Simulation summary

Compound, Symmetry, System, Method, Remark, Result
Rb3MoF8, #36, -, r²SCAN+U shifted to the HSE06 gap, -, refractive index for 589 nm light polarised parallel to the a-axis 1.58; refractive index n along [010] at λ = 589 nm 1.57; c-axis refractive index at 589 nm 1.59
Ta2NiPt9, #123, -, r²SCAN, "metallic, and in good metals electrons carry most of the heat", K/μ 2.49; longitudinal elastic wave velocity (vl) 4.48 km/s; shear wave velocity 2.29 km/s; Debye velocity 2.56 km/s; θD 308 K; minimum lattice thermal conductivity 0.82 W m-1 K-1
double perovskite La2CoTiO6, -, -, r²SCAN+U, -, bulk elastic modulus 165 GPa
GeVI4, #12, -, HSE06, -, max abs(m) in V atomic spheres 2.71 μB
KLi2SbCl6, R-3, 121Sb Mössbauer spectrum, r²SCAN+rVV10, -, δ(Sb) relative to InSb -10.93 mm/s; e²qQ for Sb -0.43 mm/s; Vzz(Sb) 0.97 ×10²¹ V/m²; EFG asymmetry parameter η at the Sb site 0.00
TmFe6Sn6, #191, -, r²SCAN, -, "5p-projected electron count per Sn site in the occupied bands 2.9; tin 5p band centre (filled states only, Fermi level at zero) -3.86 eV"
Ni3SnSb5, #10, -, r²SCAN, -, plasma frequency 4.17 eV; √⟨v_F²⟩ 6.41 ×10⁵ m/s; interconnect figure of merit ρλ 19.6 ×10⁻¹⁶ Ω m²; smallest intraband plasma frequency 3.32 eV; largest principal value of ωp 5.42 eV; ρλ along the most favorable axis 12.6 ×10⁻¹⁶ Ω m²
YCoP, P63/mmc, -, r²SCAN, -, magnetic moment 0.2 μ_B/atom
Sr3MgIr8, #160, -, r²SCAN, -, reflectance at 450 nm 66 %; reflectance at 550 nm 70 %; reflectance at 633 nm 71 %; reflectance at 650 nm 71 %
HoAuSn, F-43m, -, r²SCAN, -, bulk elastic modulus 93 GPa
Na2CrVSe4, P2/m, -, r²SCAN, -, saturation magnetization 0.35 T
K2Pb(SeO3)2, #166, -, r²SCAN, -, effective mass of electrons 0.49 mₑ
Sc5Co4Rh, P4/mmm, -, r²SCAN, -, electronic DOS at the Fermi energy 0.28 per eV per atom
NaLiZrSe3, #11, -, r²SCAN shifted to the HSE06 gap, -, RI (long-wavelength limit) 2.56; ε_inf 6.55; index of refraction n for 589 nm light 3.14; birefringence in the long-wavelength limit 0.321; optical birefringence at 589 nm 1.061; absorption threshold for vertical transitions at α = 1 μm⁻¹ 2.10 eV
scandium arsenide (ScAs), #194, -, r²SCAN, -, product of resistivity and electron mean free path along the least favourable axis 97.6 ×10⁻¹⁶ Ω m²
MgPt2, I41/amd, -, r²SCAN, -, volume per atom 15 Å3/atom